{"formula": "Ga2SeS", "case": "neutral Se vacancy in a sheet, periodic cell with 32 atoms", "xc": "HSE", "remark": "doubtful", "EA [eV]": 4.3}
{"formula": "SnZrS4", "sg": "P2/m", "case": "atomically thin sheet, number of layers: 1", "xc": "optB86b-vdW", "EA [eV]": 6.4}
{"formula": "hexagonal CdSe", "case": "(11-20) face, film 4.3 angstroms in thickness", "xc": "PBEsol+D3(BJ)", "EA [eV]": 3.6, "lab value": "CdSe (wurtzite, P63mc): electron affinity = 4.95 eV (300 K)"}
{"formula": "Ca2Ge", "sg": "Pnma", "case": "(010) surface, 9.6 Å film", "xc": "DFT-LDA", "EA [eV]": 2.1}
{"formula": "MoWO4", "case": "Cr-for-Mo substitution in a sheet, 1 of 6 replaced", "xc": "GGA-PBEsol", "remark": "doubtful", "EA [eV]": 5.7}
{"formula": "Al2InYN4", "sg": "R3m", "case": "(11-20) face, film 7.8 angstroms in thickness", "xc": "HSE", "EA [eV]": 2.8}
{"formula": "Ga2NAs", "sg": "R3m", "case": "(11-20) face, film 5.4 angstroms in thickness", "xc": "GGA-PBE", "EA [eV]": 4.5}
{"formula": "LiBr", "case": "(001)-oriented film, approximately 14 Å thick, with Cu on the outermost Li sites", "xc": "GGA-PBE", "EA [eV]": 3.6}
{"formula": "Janus PtSSe", "sg": "P3m1", "case": "sheet, 1 layer", "xc": "PBE+D3(BJ)", "remark": "doubtful", "EA [eV]": 4.1}
{"formula": "Zn2SrSb2", "sg": "P-3m1", "case": "(11-20) face, film 9.1 angstroms in thickness", "xc": "GGA-PBEsol", "EA [eV]": 3.1}
{"formula": "LiH", "sg": "Fm-3m", "case": "(110) face, film 9.9 angstroms in thickness", "xc": "HSE", "EA [eV]": 1.0}
{"formula": "Ga4AlP2As3", "sg": "R3m", "case": "(11-20) surface, 5.9 Å film", "xc": "optB88-vdW", "EA [eV]": 5.0}